Relaxed structures from a DFT study of the reaction O-Fe(C5H5)* + H2O + H2O → O-Fe(OH)* + CpH + H2O (co-reactant's ligand exchange; following O-H* + FeCp2 → O-Fe(C5H5)* + CpH; the grafted Fe is bonded to one O and one OH of the surface) on α-cristobalite SiO2(101) with 4.9 single silanols per nm²

They can include metastable forms and reference structures, such as a clean host or a free molecule. Learned potentials proposed many of the starting structures, and made any amorphous part.

A slab (C5FeH24O66Si32), relaxed in r2SCAN+rVV10 with the first 40 atoms held:
128
Lattice="12.8567 0 0 -2.0524 12.6918 0 0 0 25" pbc="T T F"
H 7.08 2.814 6
H 3.353 5.987 6
H -0.375 9.16 6
H 8.755 12.333 6
H 1.73 0.184 6.474
H 10.859 3.357 6.474
H 7.132 6.53 6.474
H 3.405 9.703 6.474
O 5.86 1.102 7.332
O 2.133 4.275 7.332
O 11.262 7.448 7.332
O 7.535 10.621 7.332
Si 6.589 2.542 7.355
Si 2.862 5.715 7.355
Si -0.866 8.888 7.355
Si 8.264 12.061 7.355
Si 2.254 0.295 7.843
O 9.267 0.518 7.774
Si 11.383 3.467 7.843
O 5.539 3.691 7.774
Si 7.656 6.64 7.843
O 1.812 6.864 7.774
Si 3.929 9.813 7.843
O 10.941 10.037 7.774
O 0 2.816 7.898
O 9.129 5.989 7.898
O 5.402 9.162 7.898
O 1.675 12.335 7.898
Si 5.232 0.017 8.345
O 2.383 1.84 8.29
Si 1.505 3.19 8.345
O 11.512 5.013 8.29
Si 10.634 6.363 8.345
O 7.785 8.186 8.29
Si 6.907 9.536 8.345
O 4.058 11.358 8.29
O 7.806 2.577 8.414
O 4.078 5.75 8.414
O 0.351 8.923 8.414
O 9.481 12.096 8.414
Si 9.108 1.721 8.849
Si 10.776 11.237 8.847
O 10.407 2.679 8.862
Si 5.376 4.887 8.853
O 6.677 5.847 8.865
Si 1.65 8.07 8.86
O 2.96 9.014 8.863
O -0.777 12.19 8.864
O 5.292 0.655 9.819
O 1.529 3.831 9.826
O 10.66 7.006 9.824
O 6.906 10.164 9.833
O 5.18 4.28 10.338
O 10.524 10.649 10.327
O 8.945 1.149 10.352
O 1.459 7.549 10.383
Si 4.587 0.385 11.242
O 9.177 5.371 11.237
O 1.764 11.662 11.181
O 0.065 2.192 11.257
Si 0.879 3.592 11.279
Si 9.983 6.775 11.263
O 5.482 8.539 11.328
Si 6.26 9.961 11.293
O 3.567 1.606 11.525
O -0.109 4.825 11.623
O 8.974 7.988 11.6
O 5.258 11.178 11.631
Si 11.067 10.853 11.837
Si 9.421 1.39 11.88
Si 5.643 4.48 11.878
Si 1.912 7.789 11.922
O -0.327 10.215 11.983
O 7.132 3.912 12.127
O 10.878 0.769 12.171
O 9.537 2.961 12.235
O 5.727 6.056 12.218
O 3.374 7.145 12.185
O -1.665 12.423 12.199
O 5.73 0.423 12.393
Si 12.439 1.115 12.376
O 2.039 3.576 12.406
Si 8.672 4.316 12.365
O 11.143 6.78 12.396
Si 4.939 7.447 12.393
O 2.021 9.329 12.372
O 7.44 9.992 12.401
Si 1.168 10.73 12.392
Si 3.345 2.665 12.729
Si 8.751 9.112 12.746
O 8.35 0.637 12.829
O 4.613 3.676 12.834
Si -0.377 5.944 12.76
O 10.033 10.092 12.833
Si 5.032 12.326 12.755
O 0.874 6.971 12.88
O 1.263 11.56 13.74
O 8.884 4.993 13.835
O -0.143 1.737 13.858
O 5.161 7.995 13.918
H 3.216 0.886 14.071
H 0.784 1.714 14.143
O 3.013 1.842 14.091
H 9.78 4.935 14.192
O -0.711 5.235 14.189
H 6.076 8.091 14.218
O 8.389 8.394 14.165
O 4.811 11.66 14.229
H 8.785 7.535 14.348
H -0.304 4.382 14.372
H -1.284 9.032 14.774
H 5.593 11.528 14.77
H 2.142 7.38 14.876
H -1.842 11.665 14.867
H 3.664 7.605 14.986
H 3.308 10.762 15.015
Fe 0.814 10.806 15.438
O 2.827 7.715 15.467
C -0.955 9.722 15.537
H 2.808 9.376 15.62
C -1.26 11.114 15.59
O 2.722 10.364 15.683
C -0.125 9.418 16.655
C -0.63 11.664 16.737
H 0.296 8.453 16.896
H 1.408 0.012 17.031
C 0.072 10.622 17.395
H 0.693 10.731 18.271

A slab (C5FeH24O66Si32, net moment 2 μB), relaxed in r2SCAN+rVV10 with the first 40 atoms held:
128
Lattice="12.8567 0 0 -2.0524 12.6918 0 0 0 25" pbc="T T F"
H 7.08 2.814 6
H 3.353 5.987 6
H -0.375 9.16 6
H 8.755 12.333 6
H 1.73 0.184 6.474
H 10.859 3.357 6.474
H 7.132 6.53 6.474
H 3.405 9.703 6.474
O 5.86 1.102 7.332
O 2.133 4.275 7.332
O 11.262 7.448 7.332
O 7.535 10.621 7.332
Si 6.589 2.542 7.355
Si 2.862 5.715 7.355
Si -0.866 8.888 7.355
Si 8.264 12.061 7.355
Si 2.254 0.295 7.843
O 9.267 0.518 7.774
Si 11.383 3.467 7.843
O 5.539 3.691 7.774
Si 7.656 6.64 7.843
O 1.812 6.864 7.774
Si 3.929 9.813 7.843
O 10.941 10.037 7.774
O 0 2.816 7.898
O 9.129 5.989 7.898
O 5.402 9.162 7.898
O 1.675 12.335 7.898
Si 5.232 0.017 8.345
O 2.383 1.84 8.29
Si 1.505 3.19 8.345
O 11.512 5.013 8.29
Si 10.634 6.363 8.345
O 7.785 8.186 8.29
Si 6.907 9.536 8.345
O 4.058 11.358 8.29
O 7.806 2.577 8.414
O 4.078 5.75 8.414
O 0.351 8.923 8.414
O 9.481 12.096 8.414
Si 9.108 1.721 8.849
Si 10.775 11.237 8.847
O 10.407 2.679 8.862
Si 5.376 4.887 8.853
O 6.677 5.847 8.865
Si 1.65 8.07 8.86
O 2.96 9.014 8.863
O -0.777 12.19 8.865
O 5.293 0.655 9.82
O 1.529 3.831 9.826
O 10.66 7.005 9.825
O 6.905 10.166 9.833
O 5.18 4.278 10.337
O 10.521 10.649 10.326
O 8.945 1.147 10.35
O 1.461 7.548 10.383
Si 4.588 0.38 11.242
O 9.179 5.369 11.239
O 1.769 11.655 11.174
O 0.068 2.189 11.257
Si 0.881 3.59 11.279
Si 9.986 6.773 11.265
O 5.488 8.533 11.324
Si 6.262 9.958 11.294
O 3.566 1.6 11.527
O -0.108 4.822 11.625
O 8.977 7.986 11.604
O 5.256 11.17 11.639
Si 11.068 10.852 11.835
Si 9.423 1.387 11.878
Si 5.645 4.475 11.876
Si 1.915 7.785 11.922
O -0.326 10.212 11.974
O 7.135 3.907 12.123
O 10.881 0.765 12.168
O 9.54 2.957 12.234
O 5.73 6.051 12.217
O 3.379 7.145 12.184
O -1.661 12.421 12.2
O 5.73 0.416 12.394
Si 12.441 1.113 12.376
O 2.042 3.574 12.404
Si 8.674 4.312 12.365
O 11.146 6.778 12.397
Si 4.945 7.443 12.39
O 2.022 9.326 12.373
O 7.443 9.991 12.4
Si 1.168 10.724 12.382
Si 3.346 2.661 12.73
Si 8.754 9.112 12.748
O 8.352 0.634 12.827
O 4.616 3.67 12.833
Si -0.374 5.942 12.762
O 10.036 10.092 12.833
Si 5.034 12.324 12.758
O 0.878 6.967 12.879
O 1.257 11.577 13.721
O 8.883 4.984 13.836
O -0.142 1.735 13.858
O 5.17 7.994 13.914
H 3.213 0.886 14.075
H 0.783 1.712 14.146
O 3.012 1.843 14.093
H 9.779 4.928 14.194
O -0.71 5.235 14.191
H 6.086 8.084 14.214
O 8.388 8.398 14.168
O 4.821 11.668 14.24
H -0.299 4.384 14.378
H 8.8 7.551 14.367
H -1.301 9.065 14.806
H 5.609 11.55 14.775
H 2.141 7.432 14.883
H -1.784 11.716 14.877
H 3.671 7.625 14.971
H 3.355 10.823 15.078
Fe 0.871 10.81 15.404
O 2.842 7.758 15.46
H 2.842 9.401 15.603
C -0.934 9.754 15.551
C -1.211 11.161 15.605
O 2.75 10.388 15.707
C -0.097 9.457 16.654
C -0.624 11.709 16.774
H 0.306 8.49 16.918
H 1.396 0.052 17.079
C 0.102 10.677 17.393
H 0.734 10.783 18.262

A slab (C5FeH24O66Si32), relaxed in r2SCAN+rVV10 with the first 40 atoms held:
128
Lattice="12.8567 0 0 -2.0524 12.6918 0 0 0 25" pbc="T T F"
H 7.08 2.814 6
H 3.353 5.987 6
H -0.375 9.16 6
H 8.755 12.333 6
H 1.73 0.184 6.474
H 10.859 3.357 6.474
H 7.132 6.53 6.474
H 3.405 9.703 6.474
O 5.86 1.102 7.332
O 2.133 4.275 7.332
O 11.262 7.448 7.332
O 7.535 10.621 7.332
Si 6.589 2.542 7.355
Si 2.862 5.715 7.355
Si -0.866 8.888 7.355
Si 8.264 12.061 7.355
Si 2.254 0.295 7.843
O 9.267 0.518 7.774
Si 11.383 3.467 7.843
O 5.539 3.691 7.774
Si 7.656 6.64 7.843
O 1.812 6.864 7.774
Si 3.929 9.813 7.843
O 10.941 10.037 7.774
O 0 2.816 7.898
O 9.129 5.989 7.898
O 5.402 9.162 7.898
O 1.675 12.335 7.898
Si 5.232 0.017 8.345
O 2.383 1.84 8.29
Si 1.505 3.19 8.345
O 11.512 5.013 8.29
Si 10.634 6.363 8.345
O 7.785 8.186 8.29
Si 6.907 9.536 8.345
O 4.058 11.358 8.29
O 7.806 2.577 8.414
O 4.078 5.75 8.414
O 0.351 8.923 8.414
O 9.481 12.096 8.414
Si 10.778 11.239 8.846
Si 9.107 1.722 8.851
O 10.408 2.678 8.862
Si 5.376 4.89 8.859
O 6.679 5.847 8.864
Si 1.646 8.069 8.851
O 2.96 9.009 8.867
O -0.774 12.191 8.864
O 5.301 0.63 9.832
O 1.545 3.84 9.818
O 10.67 7.007 9.822
O 6.91 10.114 9.856
O 10.545 10.669 10.337
O 8.941 1.159 10.355
O 5.182 4.327 10.364
O 1.385 7.535 10.354
O 0.113 2.13 11.195
O 9.182 5.338 11.197
O 1.855 11.595 11.233
Si 4.645 0.34 11.276
Si 0.89 3.549 11.257
Si 9.998 6.734 11.254
Si 6.295 9.916 11.333
O 5.51 8.503 11.428
O 3.59 1.535 11.562
O -0.144 4.736 11.612
O 8.991 7.945 11.613
O 5.315 11.147 11.67
Si -1.745 10.862 11.841
Si 9.429 1.383 11.883
Si 5.64 4.491 11.911
Si 1.885 7.677 11.881
O 3.356 7.032 12.004
O -0.281 10.224 11.966
O 10.899 0.768 12.135
O 7.133 3.919 12.132
O -1.634 12.42 12.247
O 9.539 2.953 12.26
O 5.787 0.401 12.422
Si 12.455 1.111 12.353
O 2.052 3.537 12.38
Si 8.676 4.312 12.354
O 5.709 6.045 12.352
O 11.146 6.716 12.391
Si 4.859 7.416 12.443
O 2.016 9.212 12.4
O 7.494 9.94 12.431
Si 1.218 10.665 12.419
Si 3.355 2.634 12.725
Si 8.831 9.088 12.74
O 8.385 0.62 12.841
O 4.623 3.636 12.838
Si -0.392 5.854 12.756
O 0.87 6.859 12.844
O 10.092 10.08 12.829
Si 5.081 12.285 12.809
O -0.148 1.813 13.807
O 8.897 5.042 13.802
O 1.332 11.398 13.814
O 4.794 7.979 13.962
H 3.224 0.897 14.118
H 0.772 1.778 14.111
O 2.999 1.845 14.106
H 9.8 4.993 14.147
H 2.391 9.154 14.119
O -0.743 5.123 14.169
H 8.665 7.412 14.226
O 8.619 8.377 14.206
H -0.422 4.221 14.285
O 4.862 11.626 14.267
H 5.504 8.497 14.384
H 5.552 11.046 14.627
H 7.356 9.191 15.095
O 2.504 9.267 15.084
H 3.383 8.902 15.245
O 6.499 9.571 15.387
Fe 2.009 11.142 15.589
H 4.907 1.126 15.966
H 2.303 0.531 16.338
H 6.472 9.465 16.342
C 4.521 0.27 16.498
C 1.09 12.644 16.693
C 3.24 11.937 17.112
H 4.318 11.876 17.106
C 1.016 11.424 17.423
H 0.115 10.903 17.706
C 2.345 10.991 17.675
H 2.622 10.068 18.164

A slab (C5FeH24O66Si32), relaxed in r2SCAN+rVV10 with the first 40 atoms held:
128
Lattice="12.8567 0 0 -2.0524 12.6918 0 0 0 25" pbc="T T F"
H 7.08 2.814 6
H 3.353 5.987 6
H -0.375 9.16 6
H 8.755 12.333 6
H 1.73 0.184 6.474
H 10.859 3.357 6.474
H 7.132 6.53 6.474
H 3.405 9.703 6.474
O 5.86 1.102 7.332
O 2.133 4.275 7.332
O 11.262 7.448 7.332
O 7.535 10.621 7.332
Si 6.589 2.542 7.355
Si 2.862 5.715 7.355
Si -0.866 8.888 7.355
Si 8.264 12.061 7.355
Si 2.254 0.295 7.843
O 9.267 0.518 7.774
Si 11.383 3.467 7.843
O 5.539 3.691 7.774
Si 7.656 6.64 7.843
O 1.812 6.864 7.774
Si 3.929 9.813 7.843
O 10.941 10.037 7.774
O 0 2.816 7.898
O 9.129 5.989 7.898
O 5.402 9.162 7.898
O 1.675 12.335 7.898
Si 5.232 0.017 8.345
O 2.383 1.84 8.29
Si 1.505 3.19 8.345
O 11.512 5.013 8.29
Si 10.634 6.363 8.345
O 7.785 8.186 8.29
Si 6.907 9.536 8.345
O 4.058 11.358 8.29
O 7.806 2.577 8.414
O 4.078 5.75 8.414
O 0.351 8.923 8.414
O 9.481 12.096 8.414
Si 9.107 1.721 8.85
Si 10.776 11.237 8.847
O 10.407 2.679 8.862
Si 5.376 4.887 8.853
O 6.677 5.847 8.865
Si 1.65 8.07 8.859
O 2.96 9.013 8.863
O -0.777 12.19 8.865
O 5.293 0.656 9.818
O 1.531 3.831 9.826
O 10.663 7.006 9.824
O 6.907 10.161 9.835
O 5.179 4.282 10.339
O 10.523 10.651 10.328
O 8.944 1.152 10.353
O 1.455 7.549 10.382
Si 4.59 0.382 11.242
O 9.179 5.367 11.232
O 1.772 11.656 11.176
O 0.069 2.186 11.253
Si 0.881 3.588 11.278
Si 9.985 6.771 11.262
O 5.486 8.537 11.335
Si 6.265 9.959 11.297
O 3.567 1.601 11.526
O -0.109 4.819 11.623
O 8.975 7.984 11.598
O 5.263 11.176 11.633
Si 11.068 10.851 11.839
Si 9.421 1.391 11.882
Si 5.642 4.479 11.878
Si 1.911 7.787 11.921
O -0.324 10.216 11.979
O 7.132 3.912 12.125
O 10.879 0.771 12.17
O 9.536 2.961 12.242
O 5.726 6.054 12.224
O 3.373 7.14 12.176
O -1.666 12.42 12.206
O 5.734 0.422 12.391
Si 12.44 1.115 12.375
O 2.041 3.572 12.405
Si 8.671 4.317 12.363
O 11.144 6.775 12.395
Si 4.936 7.444 12.395
O 2.02 9.326 12.374
O 7.446 9.989 12.403
Si 1.171 10.729 12.388
Si 3.346 2.661 12.729
Si 8.755 9.106 12.747
O 8.352 0.635 12.832
O 4.614 3.672 12.834
Si -0.377 5.939 12.76
O 10.038 10.085 12.835
Si 5.035 12.324 12.757
O 0.875 6.966 12.879
O 1.265 11.565 13.732
O 8.881 5.003 13.83
O -0.143 1.744 13.855
O 5.142 7.989 13.924
H 3.213 0.881 14.068
H 0.783 1.72 14.142
O 3.013 1.839 14.092
H 9.775 4.941 14.192
O -0.708 5.229 14.189
H 6.053 8.086 14.233
O 8.401 8.38 14.164
O 4.808 11.656 14.229
H 8.765 7.502 14.32
H -0.316 4.367 14.361
H 2.1 7.342 14.843
H 5.587 11.52 14.773
H -1.328 9.081 14.873
H -1.831 11.724 14.867
H 3.621 7.563 14.974
H 3.304 10.722 14.992
O 2.777 7.679 15.442
Fe 0.819 10.837 15.442
H 2.777 9.34 15.588
C -0.973 9.793 15.603
C -1.25 11.191 15.604
O 2.713 10.329 15.66
C -0.132 9.518 16.721
C -0.592 11.775 16.719
H 1.471 0.134 16.969
H 0.273 8.554 16.993
C 0.101 10.746 17.408
H 0.736 10.878 18.27

A slab (C5FeH24O66Si32, net moment 2 μB), relaxed in r2SCAN+rVV10 with the first 40 atoms held:
128
Lattice="12.8567 0 0 -2.0524 12.6918 0 0 0 25" pbc="T T F"
H 7.08 2.814 6
H 3.353 5.987 6
H -0.375 9.16 6
H 8.755 12.333 6
H 1.73 0.184 6.474
H 10.859 3.357 6.474
H 7.132 6.53 6.474
H 3.405 9.703 6.474
O 5.86 1.102 7.332
O 2.133 4.275 7.332
O 11.262 7.448 7.332
O 7.535 10.621 7.332
Si 6.589 2.542 7.355
Si 2.862 5.715 7.355
Si -0.866 8.888 7.355
Si 8.264 12.061 7.355
Si 2.254 0.295 7.843
O 9.267 0.518 7.774
Si 11.383 3.467 7.843
O 5.539 3.691 7.774
Si 7.656 6.64 7.843
O 1.812 6.864 7.774
Si 3.929 9.813 7.843
O 10.941 10.037 7.774
O 0 2.816 7.898
O 9.129 5.989 7.898
O 5.402 9.162 7.898
O 1.675 12.335 7.898
Si 5.232 0.017 8.345
O 2.383 1.84 8.29
Si 1.505 3.19 8.345
O 11.512 5.013 8.29
Si 10.634 6.363 8.345
O 7.785 8.186 8.29
Si 6.907 9.536 8.345
O 4.058 11.358 8.29
O 7.806 2.577 8.414
O 4.078 5.75 8.414
O 0.351 8.923 8.414
O 9.481 12.096 8.414
Si 9.108 1.721 8.849
Si 10.775 11.237 8.847
O 10.407 2.679 8.862
Si 5.376 4.887 8.853
O 6.677 5.847 8.865
Si 1.65 8.07 8.859
O 2.96 9.014 8.863
O -0.777 12.19 8.865
O 5.294 0.656 9.819
O 1.53 3.831 9.826
O 10.662 7.006 9.824
O 6.905 10.164 9.834
O 5.18 4.279 10.338
O 10.521 10.65 10.327
O 8.945 1.149 10.351
O 1.459 7.549 10.383
Si 4.589 0.379 11.241
O 9.179 5.368 11.236
O 1.771 11.653 11.169
O 0.069 2.188 11.255
Si 0.881 3.589 11.278
Si 9.986 6.772 11.264
O 5.49 8.532 11.327
Si 6.264 9.956 11.296
O 3.566 1.597 11.528
O -0.108 4.821 11.625
O 8.977 7.985 11.601
O 5.258 11.169 11.641
Si 11.068 10.851 11.837
Si 9.423 1.388 11.879
Si 5.644 4.475 11.877
Si 1.914 7.785 11.921
O -0.325 10.212 11.973
O 7.135 3.908 12.123
O 10.881 0.767 12.169
O 9.539 2.958 12.237
O 5.729 6.05 12.221
O 3.377 7.143 12.18
O -1.663 12.42 12.202
O 5.731 0.415 12.393
Si 12.441 1.113 12.376
O 2.043 3.574 12.403
Si 8.673 4.314 12.364
O 11.146 6.776 12.396
Si 4.943 7.442 12.392
O 2.022 9.325 12.373
O 7.446 9.99 12.401
Si 1.169 10.724 12.38
Si 3.346 2.66 12.73
Si 8.756 9.108 12.748
O 8.353 0.634 12.828
O 4.616 3.668 12.833
Si -0.375 5.941 12.762
O 10.038 10.088 12.836
Si 5.035 12.323 12.758
O 0.878 6.966 12.879
O 1.259 11.582 13.715
O 8.883 4.991 13.833
O -0.141 1.737 13.856
O 5.16 7.993 13.917
H 3.211 0.885 14.075
H 0.786 1.716 14.143
O 3.01 1.842 14.093
H 9.778 4.932 14.193
O -0.71 5.233 14.191
H 6.073 8.086 14.221
O 8.394 8.389 14.166
O 4.82 11.668 14.241
H 8.784 7.527 14.345
H -0.301 4.382 14.376
H 5.607 11.558 14.78
H 2.119 7.427 14.877
H -1.333 9.112 14.89
H -1.774 11.769 14.875
H 3.649 7.619 14.967
H 3.355 10.814 15.071
Fe 0.874 10.845 15.41
O 2.819 7.755 15.454
H 2.824 9.397 15.595
C -0.947 9.82 15.606
C -1.202 11.231 15.616
O 2.745 10.384 15.7
C -0.101 9.549 16.71
C -0.596 11.811 16.76
H 1.442 0.164 17.029
H 0.291 8.585 17.002
C 0.123 10.79 17.406
H 0.764 10.916 18.266

A slab (C5FeH24O66Si32, net moment 4 μB), relaxed in r2SCAN+rVV10 with the first 40 atoms held:
128
Lattice="12.8567 0 0 -2.0524 12.6918 0 0 0 25" pbc="T T F"
H 7.08 2.814 6
H 3.353 5.987 6
H -0.375 9.16 6
H 8.755 12.333 6
H 1.73 0.184 6.474
H 10.859 3.357 6.474
H 7.132 6.53 6.474
H 3.405 9.703 6.474
O 5.86 1.102 7.332
O 2.133 4.275 7.332
O 11.262 7.448 7.332
O 7.535 10.621 7.332
Si 6.589 2.542 7.355
Si 2.862 5.715 7.355
Si -0.866 8.888 7.355
Si 8.264 12.061 7.355
Si 2.254 0.294 7.843
O 9.266 0.518 7.774
Si 11.383 3.467 7.843
O 5.539 3.691 7.774
Si 7.656 6.64 7.843
O 1.812 6.864 7.774
Si 3.929 9.813 7.843
O 10.942 10.037 7.774
O 0 2.816 7.898
O 9.129 5.989 7.898
O 5.402 9.162 7.898
O 1.675 12.335 7.898
Si 5.232 0.017 8.345
O 2.383 1.84 8.29
Si 1.505 3.19 8.345
O 11.512 5.013 8.29
Si 10.634 6.363 8.345
O 7.785 8.186 8.29
Si 6.907 9.536 8.345
O 4.058 11.358 8.29
O 7.806 2.577 8.414
O 4.078 5.75 8.414
O 0.351 8.923 8.414
O 9.48 12.096 8.414
Si 9.106 1.72 8.855
O 10.407 2.676 8.864
Si 5.376 4.891 8.857
O 6.679 5.848 8.865
Si 1.644 8.067 8.852
O 2.959 9.007 8.866
Si 10.783 11.239 8.851
O -0.776 12.197 8.863
O 5.275 0.651 9.825
O 1.539 3.845 9.815
O 10.655 7.005 9.825
O 6.929 10.134 9.846
O 1.37 7.518 10.345
O 10.599 10.665 10.348
O 8.932 1.157 10.362
O 5.187 4.323 10.36
O 0.094 2.156 11.206
O 9.202 5.333 11.229
O 1.832 11.613 11.222
Si 4.611 0.36 11.266
Si 0.876 3.573 11.253
Si 10.001 6.74 11.268
Si 6.294 9.914 11.308
O 5.513 8.498 11.361
O 3.571 1.556 11.59
O -0.151 4.768 11.602
O 8.987 7.945 11.639
O 5.295 11.135 11.635
Si 9.421 1.365 11.893
Si 5.647 4.5 11.904
O 3.362 7.007 11.946
Si 1.898 7.688 11.863
Si -1.72 10.876 11.865
O 10.895 0.761 12.138
O 7.135 3.921 12.137
O -0.261 10.249 12.078
O -1.629 12.442 12.246
O 9.519 2.93 12.285
O 5.73 6.059 12.326
O 2.065 9.218 12.334
O 5.783 0.425 12.389
Si 12.448 1.125 12.359
O 2.041 3.578 12.373
Si 8.678 4.305 12.375
O 11.158 6.747 12.396
Si 4.856 7.415 12.374
O 7.474 9.942 12.424
Si 1.28 10.652 12.437
Si 3.339 2.679 12.733
Si 8.822 9.106 12.748
O 8.383 0.571 12.849
O 4.62 3.665 12.836
Si -0.379 5.882 12.754
O 0.889 6.881 12.849
O 10.078 10.105 12.824
Si 5.052 12.277 12.759
O -0.166 1.825 13.813
O 8.894 5.021 13.828
O 1.505 11.385 13.821
O 4.772 8.013 13.881
H 0.749 1.789 14.131
O 2.954 1.948 14.135
H 9.796 4.977 14.175
O -0.723 5.15 14.169
O 8.596 8.431 14.228
O 4.743 11.568 14.199
H 3.279 1.043 14.259
H -0.398 4.25 14.287
H 8.672 7.47 14.281
H 5.494 8.495 14.332
H 5.427 10.997 14.598
H 3.53 8.882 14.743
H 7.284 9.27 15.12
O 6.389 9.614 15.325
Fe 2.714 11.509 15.309
O 3.047 9.37 15.444
H 2.205 8.916 15.544
H 5.282 1.717 15.853
H 6.239 9.482 16.266
C 5.124 0.796 16.394
H 2.892 0.637 16.488
C 3.861 0.22 16.719
H 7.192 0.135 16.877
C 4.076 12.669 16.971
C 2.049 11.721 17.465
C 3.452 11.593 17.628
H 1.295 11.072 17.884
H 3.952 10.778 18.132

A slab (C5FeH20O64Si32, net moment 4 μB), relaxed in r2SCAN+rVV10 with the first 40 atoms held:
122
Lattice="12.8567 0 0 -2.0524 12.6918 0 0 0 25" pbc="T T F"
H 7.08 2.814 6
H 3.353 5.987 6
H -0.375 9.16 6
H 8.755 12.333 6
H 1.73 0.184 6.474
H 10.859 3.357 6.474
H 7.132 6.53 6.474
H 3.405 9.703 6.474
O 5.86 1.102 7.332
O 2.133 4.275 7.332
O 11.262 7.448 7.332
O 7.535 10.621 7.332
Si 6.589 2.542 7.355
Si 2.862 5.715 7.355
Si -0.866 8.888 7.355
Si 8.264 12.061 7.355
Si 2.254 0.294 7.843
O 9.266 0.518 7.774
Si 11.383 3.467 7.843
O 5.539 3.691 7.774
Si 7.656 6.64 7.843
O 1.812 6.864 7.774
Si 3.929 9.813 7.843
O 10.942 10.037 7.774
O 0 2.816 7.898
O 9.129 5.989 7.898
O 5.402 9.162 7.898
O 1.675 12.335 7.898
Si 5.232 0.017 8.345
O 2.383 1.84 8.29
Si 1.505 3.19 8.345
O 11.512 5.013 8.29
Si 10.634 6.363 8.345
O 7.785 8.186 8.29
Si 6.907 9.536 8.345
O 4.058 11.358 8.29
O 7.806 2.577 8.414
O 4.078 5.75 8.414
O 0.351 8.923 8.414
O 9.48 12.096 8.414
Si 10.775 11.238 8.845
Si 9.108 1.72 8.853
O 10.409 2.677 8.863
Si 5.378 4.893 8.853
O 6.681 5.847 8.864
Si 1.649 8.066 8.856
O 2.954 9.017 8.864
O -0.775 12.189 8.867
O 5.261 0.628 9.838
O 1.532 3.822 9.83
O 10.675 7.011 9.818
O 6.919 10.166 9.832
O 10.522 10.664 10.331
O 8.944 1.156 10.358
O 5.191 4.323 10.353
O 1.44 7.501 10.355
O 0.124 2.117 11.244
O 9.218 5.32 11.194
Si 9.996 6.739 11.248
Si 4.614 0.372 11.294
Si 0.879 3.552 11.274
O 5.467 8.514 11.266
Si 6.263 9.925 11.285
O 1.766 11.656 11.279
O 3.605 1.597 11.619
O -0.156 4.74 11.627
O 8.963 7.93 11.585
O 5.267 11.143 11.638
Si 11.054 10.818 11.847
Si 9.423 1.37 11.891
Si 5.676 4.533 11.885
Si 1.92 7.693 11.892
O -0.338 10.166 11.978
O 7.152 3.927 12.12
O 3.39 7.063 12.097
O 10.892 0.749 12.15
O 9.543 2.936 12.272
O 5.779 6.096 12.273
O 2.034 9.245 12.315
O -1.658 12.373 12.278
O 5.769 0.393 12.425
Si 12.449 1.082 12.379
O 2.038 3.572 12.404
Si 8.697 4.307 12.353
O 11.148 6.747 12.383
Si 4.923 7.464 12.381
O 7.436 9.91 12.401
Si 1.173 10.619 12.386
Si 8.752 9.041 12.744
O 8.365 0.611 12.838
Si 3.375 2.729 12.75
O 4.636 3.735 12.835
Si -0.389 5.887 12.75
O 0.879 6.883 12.835
O 10.024 10.04 12.826
Si 5.072 12.269 12.795
O -0.157 1.751 13.848
O 8.913 5.038 13.799
O 1.232 11.294 13.835
O 5.052 8.127 13.86
H 0.763 1.738 14.149
O 3.043 2.021 14.185
H 9.813 4.993 14.152
O -0.75 5.188 14.179
H 8.651 7.35 14.201
H 5.942 8.265 14.206
O 8.488 8.302 14.17
O 4.977 11.607 14.266
H 3.581 1.252 14.403
H -0.364 4.324 14.357
H 4.443 10.812 14.359
Fe 0.008 11.257 15.191
H 9.962 11.968 15.19
H 10.518 9.385 15.599
C 10.734 11.583 15.84
C 11.024 10.216 16.066
C -1.205 12.366 16.597
H 0.859 0.751 16.668
C -0.734 10.136 16.96
H -0.272 9.227 17.316
C -0.339 11.465 17.299
H 0.442 11.741 17.99
